First-principles data

At the PBEsol on HSE06 geometries level, Sc on Hf's site next to a vacancy of O in monoclinic HfO2 [P21/c] (charge +2, spin 1/2, on the O site with 3 Hf at a mean 2.08 Å, about C1 symmetry, nucleus: Hf with 7 O at 2.04 to 2.26 Å, 4.61 Å from the atom with the most spin) shows a net spin on the atom (in its Voronoi cell) of 0.002 electrons.

At the PBEsol on HSE06 geometries level, Pd at the Si position (Pd_Si) in 4H-silicon carbide (4H polytype, charge +1, spin 1/2, on the hexagonal site of Si, about C3v symmetry, nucleus: Pd with 4 C at 2.02 to 2.09 Å, part of the defect, 2.09 Å from the atom with the most spin) shows a net spin on the atom (in its Voronoi cell) of 0.251 electrons.